DFT results

## amorphous HfO2 with 6.7 OH per nm², ZrCl4 adsorbed on a full inhibitor layer of (dimethylamino)trimethylsilane (bound by SiMe3(NMe2) + H* → SiC3H9* + C2H7N; 2.5 per nm²), less one molecule per cell,, 1.19 nm² cell
HSE06-D3(BJ)//r2SCAN+rVV10 results
remark: not checked against measurements; one patch of a glass that a learned potential made
non-dissociative adsorption energy (negative if bound): -2.46 eV